DFT results

We ran a learned potential, on slabs that it relaxed and DFT didn't on orthorhombic lanthanum cobalt phosphide (LaCo₅P₃) (No. 63) (face: (0 0 1)) and found that its average surface energy of the equilibrium crystal shape from slabs relaxed with a machine-learned potential rather than DFT is 2.17 J/m², its area fraction of the dominant facet family in the Wulff shape (MLIP-relaxed slabs, no DFT relaxation) is 18 %, its flatness of the equilibrium crystal shape from slabs relaxed with a machine-learning potential rather than DFT is 1.002, its elongation of the Wulff polyhedron based on surface slabs relaxed by a machine-learned force field instead of DFT is 1.03, its sphericity of the equilibrium crystal shape from slabs relaxed with a machine-learning potential rather than DFT is 0.97 and its A({001})/A_total in the Wulff construction (slabs relaxed by MLIP only, not DFT) is 5 %.

When tetragonal AgAl₃As₂Te₂ (No. 115) (face: (1 1 4)) is calculated with a learned potential, on slabs that it relaxed and DFT didn't, the average surface energy of the equilibrium crystal shape from slabs relaxed with a machine-learned potential rather than DFT is 0.63 J/m², the area fraction of the dominant facet family in the Wulff shape (MLIP-relaxed slabs, no DFT relaxation) is 50 %, the flatness of the equilibrium crystal shape from slabs relaxed with a machine-learning potential rather than DFT is 1.58, the elongation of the Wulff polyhedron based on surface slabs relaxed by a machine-learned force field instead of DFT is 1, the sphericity of the equilibrium crystal shape from slabs relaxed with a machine-learning potential rather than DFT is 0.89 and the A({114})/A_total in the Wulff construction (slabs relaxed by MLIP only, not DFT) is 50 %.